Simulation summary

compound & theory & √⟨u²⟩ per Cartesian component for Sr at 298 K [Å] & √⟨u²⟩ per Cartesian component for Pt at 298 K [Å] \\
\hline
MgCu2-type Pt₂Sr & r2SCAN & 0.092 & 0.081 \\